DFT results

We ran SOGGA on GaAgSc2(110) surface (space group P4/mmm) (11.7 Å thick film) (remark: doubtful: it includes the strain energy of another functional's geometry) and found that its E_surf is 1.42 J/m2.
When Al4Co2Ru3Ta(010) surface (space group Amm2) (8.4 Å thick film) is calculated with BEEF-vdW (remark: doubtful: it includes the strain energy of another functional's geometry), the E_surf is 2.32 J/m2.
We ran r²SCAN on the (010) surface of LaY3S6 (space group P21/m) (7.9 Å film) and found that its E_surf is 0.86 J/m2.
We ran HSE on the (11-20) surface of LaScNi2Si2 (space group P-3m1) (4.1 Å film) (remark: doubtful: it includes the strain energy of another functional's geometry) and found that its E_surf is 1.51 J/m2.